DFT results

Task: estimate the r2SCAN molecular dynamics result for a PKA on the F sublattice of AlF₃ (α-AlF3 structure, bonded to 2 Al, 176-atom cell at 0 K, kicked along [-0.74 -0.26 1 0.58], 97° from pointing at a bonded neighbour, on a line that passes 0.1 Å from the F atom 2.9 Å ahead, one trajectory after a recoil of 24.8 eV).
Answer: kinetic energy of the struck atom (at 30.03 fs) 0.08 eV, kinetic energy of the struck atom (at 44.87 fs) 0.11 eV, kinetic energy of the struck atom (at 68.73 fs) 1.07 eV, kinetic energy of the struck atom (at 102.62 fs) 0.25 eV, kinetic energy of the struck atom (at 152.5 fs) 0.12 eV and kinetic energy of the struck atom (at 229.64 fs) 0.06 eV

Task: estimate the r2SCAN+rVV10 result for the band of the bend of OH bonded to Hf and Si (the higher in wavenumber of 2 such; one mode per cell) at the reacting site before the step (O)2HfCl2* + H2O → (O)2HfCl(OH)* + HCl (earlier: HfCl4 binds at O-H and loses Cl as HCl, then the grafted group loses Cl as HCl to another O-H) on amorphous SiO2 with 4.1 OH per nm² (1.5 nm² cell) (remark: not checked against measurements; one small patch, and a learned potential made the glass).
Answer: infrared intensity (per cell, field normal to the surface) 54 km/mol

Q: What does rev-vdW-DF2 give for an ordered monolayer of the phosphonic acid C18H39O3P (R-PO(OH)2 → RPO3H* + ½ H2, R = octadecyl) on bare Nb(110) (3.72 molecules per nm², 2 per cell) (remark: this kind of calculation missed its lab check; such changes were mostly too negative)?
A: The change in work function on coating is -2.00 eV.

Q: What does HSEsol give for the Ga_{As}-Cu_{Ga} complex in zinc-blende GaAs (in its lowest form at each charge)?
A: The lowest principal value of the elastic dipole (positive if it expands the crystal) (charge -2, Fermi level at the valence band top) is -8.9 eV, the middle principal value of the elastic dipole (positive if it expands the crystal) (charge -2, Fermi level at the valence band top) is 4.6 eV and the highest principal value of the elastic dipole (positive if it expands the crystal) (charge -2, Fermi level at the valence band top) is 4.6 eV.

Q: What does DD-RSH-CAM give for Na_{Ga} in ZnInGaO₄ (space group R3m)?
A: The emission width at 300 K (electron capture at charge 0) is 0.65 eV.

Q: What does DFT (r2SCAN) give for P replacing Sc at the coincidence interface between Al₃Sc(111) and Ru(0001) (substituting on the most open Sc site, one solute atom per 0.87 nm², matched at 3:13 surface cells, rotated by 16.1°, Ru strained by 2.7% and 2.7%) (remark: not checked against measurements; an idealized interface, with no sites tried inside the Ru; the solute relaxes over 1 Å off that site)?
A: The segregation energy from a substitutional site in bulk Al3Sc (negative if bound) is -0.68 eV.

Task: estimate the DFT (r2SCAN) result for an O vacancy with added F near the interface of amorphous Al2O3 on β-Ga2O3(-201) (1.0 Å into the amorphous Al2O3 from interface 2) (remark: one site in one model; shallow levels aren't counted).
Answer: stable charge across the gap of β-Ga2O3 1 e

Q: What does ωB97X-D3(BJ) give for gaseous WCl5(NiPr2) (name: pentachloro(diisopropylamido)tungsten)?
A: The Hirshfeld charge on the W atom is 0.58 e, the least positive Hirshfeld charge on one Cl atom is -0.20 e, the most positive Hirshfeld charge on one Cl atom is -0.11 e and the Hirshfeld charge on the diisopropylamido ligand is 0.11 e.

Q: What does PBEsol ΔSCF on HSE06 geometries give for a Si atom (bonded to 2 O at 1.60 to 1.61 Å, 1 N at 1.84 Å and 1 Si at 2.48 Å; 1.5 Å from the defect's centre; 0.9 Å into the amorphous SiO2 from the interface) at an O vacancy (charge 0; 1.4 Å into the amorphous SiO2 from the interface) in a stack of GaN(11̄00)–SiO₂ interface structure (remark: atoms' shifts narrowly missed their lab check; one small model of the interface; the frozen core made Si's shifts 12% too large in test molecules)?
A: The core-level Si 2p binding-energy shift (relative to the mean line inside the amorphous SiO2 without the defect) is -1.38 eV, the initial-state part of the Si 2p shift (relative to the mean line inside the amorphous SiO2 without the defect) is -0.34 eV and the final-state (screening) part of the Si 2p shift (relative to the mean line inside the amorphous SiO2 without the defect) is -1.04 eV.

Q: What does DFT (r2SCAN) give for an O atom (bonded to 3 Ga; 3.03 Å from the defect) at an O vacancy (charge +2; the missing O was bonded to 3 Ga; nearest metals Ga at 2.0 Å, Ga at 2.1 Å, Ga at 2.7 Å, Ga at 2.9 Å and Ga at 3.3 Å) in amorphous Ga-Zn oxide (Ga:Zn = 5:1) (remark: such values missed their lab check; a learned potential made the glass; includes a lasting rearrangement of the glass)?
A: The quadrupole coupling C_Q of ¹⁷O is 5.14 MHz and the field-gradient asymmetry η is 0.42.

Q: What does HISS + one-dimensional multiphonon theory with HSE06 coupling give for the Cl_{C}-C_{Si} complex in 4H-SiC (on the hexagonal site of C and the quasi-cubic site of Si, net spin 0 μB at charge +1 and 1 μB at charge 0) (remark: near or past the s-wave limit, so it only shows fast capture; such values missed their lab check badly, and real capture can be far faster)?
A: The direct multiphonon capture cross-section at 300 K (electron capture at charge +1) is 5.3e-13 cm².

Q: What does optB86b-vdW give for a HfSSe (S-Hf-Se from the bottom) on ZrS₂ bilayer with the top layer displaced halfway from the AbC AbC toward the AbC BcA stacking (sites lettered from the bottom, anions in capitals, strained to a common lattice) (remark: not checked against measurements)?
A: The electrostatic potential step (vacuum above minus below) is 22.5 mV.

Q: What does harmonic transition-state theory on rev-vdW-DF2 give for the reaction CH3N(CH3)CHCH* → N(CH3)2* + C2H2* on Al-terminated NiAl(100) (remark: this method missed its lab check on barriers)?
A: The log10 of the forward rate constant in s⁻¹ (200 °C) is 9.1, the log10 of the forward rate constant in s⁻¹ (300 °C) is 10.1, the log10 of the forward rate constant in s⁻¹ (400 °C) is 10.8 and the log10 of the backward rate constant in s⁻¹ (300 °C, per site at unit coverages) is 4.5.

Q: What does TASK on r2SCAN+rVV10 geometries give for a short-circuited Ru(0001)/wurtzite AlN(0001)/Ru(0001) capacitor (8 cation planes thick, hcp Ru strained to fit the film, abrupt single-domain model, with 2/3 N added for each outermost cation at its top interface) (remark: not checked against measurements)?
A: The difference between the polarities in the two interfaces' mean electron barrier (polarized up minus down) is 0.64 eV.

Task: estimate the LAK on r2SCAN geometries result for Zn2SnO4 (P4122) with Sb on 3.12% of the Zn sites (7.7×10²⁰ cm⁻³) (periodic array of neutral dopants, site beside 4 O, at the undoped r2SCAN lattice, site symmetry 2, no spin-orbit coupling) (remark: the same calculation in HSE06 missed its lab check).
Answer: calculated change in the band gap (undoped host with as many electrons in jellium) -0.004 eV, rise of the absorption edge (undoped host with as many electrons in jellium) 0.940 eV, optical effective mass (undoped host with as many electrons in jellium) 0.399 m_e and unscreened plasma energy (undoped host with as many electrons in jellium) 1.63 eV

Task: estimate the r2SCAN molecular dynamics result for one impact of a neutral 25 eV Cl atom on bare Si(100) p(2x2) slab with tilted dimers (incident along the normal, on a line that passes 1.79 Å from Si at the top and 0.84 Å from Si 1.4 Å below the top, slab at 0 K, depths below the host's highest atom, negative above it) (remark: one trajectory, not a mean).
Answer: kinetic energy of the projectile (at 0.8 fs) 25.78 eV, kinetic energy of the projectile (at 6.1 fs) 26.28 eV, kinetic energy of the projectile (at 11.3 fs) 27.04 eV, kinetic energy of the projectile (at 16.5 fs) 27.57 eV, kinetic energy of the projectile (at 21.6 fs) 25.87 eV and kinetic energy of the projectile (at 27.2 fs) 21.52 eV

Q: What does DFT (r2SCAN) give for an O atom (bonded to 2 In and 1 Zn; to 2 In and 2 Zn without the defect; 2.83 Å from the defect) at an O vacancy holding one H (charge +1; as H on metal; the missing O was bonded to 3 In and 1 Zn; nearest metals Zn at 1.8 Å, In at 2.2 Å, In at 2.3 Å, In at 2.8 Å and In at 2.9 Å) in amorphous In-Zn mixed oxide with a molar In-to-Zn ratio of 1:1 (remark: not checked against measurements; a learned potential made the glass; without the cell's charged background, about 0.2 eV higher per unit of positive charge; with the core hole its sign may differ)?
A: The initial-state O 1s binding-energy shift (relative to its element's mean in the defect-free film) is -0.30 eV and the initial-state O 1s binding-energy shift (relative to the same atom without the defect) is 0.03 eV.

Task: estimate the TASK on r2SCAN geometries result for diamond (Fd-3m) with 1.56% of the C atoms replaced by Sb (2.8×10²¹ cm⁻³) (periodic array of neutral dopants, at the undoped r2SCAN lattice, no spin-orbit coupling) (remark: the same calculation in HSE06 missed its lab check).
Answer: optical effective mass (undoped host with as many electrons in rigid bands) 0.403 m_e and unscreened plasma energy (undoped host with as many electrons in rigid bands) 3.08 eV

Q: What does rev-vdW-DF2 give for atomic F on the Mo/Si-terminated tetragonal MoSi2(110) surface (the most weakly bound atom of an adsorbed layer of 9.3 F atoms/nm² (5 per cell), with the others left on the surface, most stable site) (remark: metastable, as a structure with a displaced host atom lies lower)?
A: The height of F above the clean surface's top atoms is 2.00 Å, the distance from F to the nearest Si is 1.70 Å, the distance from F to the nearest other F of the layer is 2.45 Å and the Bader charge of F is -0.81 e.

Task: estimate the RPBE on r2SCAN geometries result for a single interstitial Sn atom in a-W₃₉Si₂₃N₃₈ (relaxed from the largest voids, mean over sites) (remark: not checked against measurements; a learned potential made the glass; an estimate, as the glass settled further at some sites; the glass settled further at some sites).
Answer: solution energy (against bulk Sn) 1.19 eV

Task: estimate the r2SCAN+rVV10 on rev-vdW-DF2 geometries result for an ordered monolayer of the carboxylic acid C7H6O2 (R-COOH → RCOO* + ½ H2, R = phenyl) on (0001) face of bare titanium (3.85 molecules per nm², 2 per cell) (remark: not checked against measurements; r2SCAN+rVV10's magnetism here may be an artefact; a carboxylate has bent over, and binds through its carbon too; without spin, though the layer may be magnetic).
Answer: reaction energy per molecule (from the uncoated surface and the gas, negative if favourable) -5.61 eV

Task: estimate the DFT (r2SCAN) result for the (111) surface of InSb (space group F-43m) (18.9 Å slab, with a stepped cut in a cell of 9.27 × 9.27 Å at 60°) (remark: may depend on the slab's thickness).
Answer: work function (the lower of its 2 distinct values) 4.22 eV and work function (the higher of its 2 distinct values) 4.55 eV

Task: estimate the r2SCAN-D4//ωB97X-D3(BJ) result for the gas-phase dissociative ionization e⁻ + AsH(NEt2)2 → As(NEt2)2⁺ + H + 2 e⁻ (remark: not checked against measurements).
Answer: thermochemical threshold energy at 0 K 8.30 eV

Q: What does B3LYP-D4/C-PCM give for intermediate 2 for OH⁻/N(CH₃)₄⁺ cleavage of the Si–Ge bond in SiH(GeH₃)(OH)–GeH₃, a cluster model of SiGe, in water (3 further explicit waters, etchant at 1 mol/L, its parts already together, associative path; at this point: with the bond broken and a new group on the center)?
A: The Si-Ge distance (bond to the leaving group) is 4.351 Å.